DFT results

When the gas-phase reaction AlH3 → AlH + H2 is calculated with CCSD(T)//PBE0-D3(BJ) (remark: not checked against measurements), the ΔH_298K for the reaction is 119.6 kJ mol⁻¹.
We ran r²SCAN on an O atom (bonded to 3 In; 3.08 Å from the defect) at an O vacancy holding two H (charge +2; as one H on metal and a hydroxyl; the missing O was bonded to 3 In and 1 Zn; nearest metals In at 1.9 Å, In at 2.3 Å, Zn at 2.6 Å, In at 2.8 Å and In at 3.4 Å) in amorphous indium gallium zinc oxide with an atomic ratio of In:Ga:Zn = 10:1:1 (remark: not checked against measurements; a learned potential made the glass; without the cell's charged background, about 0.2 eV higher per unit of positive charge; with the core hole its sign may differ) and found that its O 1s binding energy shift in the initial-state approximation, relative to the O mean in the pristine film is 0.24 eV and its O 1s binding energy shift in the initial-state approximation, relative to the same atom without the defect is 0.26 eV.